DFT results

r2SCAN+rVV10 gives O₂ on fluorinated monoclinic ZrO₂(1̄11) with 18.0 F/nm² (adsorbed as the whole molecule, 0.75 per square nanometre) (remark: the surface is metastable, as it has a lower form) a minimum nonbonded O(ads)···Zr(surf) distance of 3.17 Å and a largest change in O–O bond distance upon adsorption of 0.000 Å.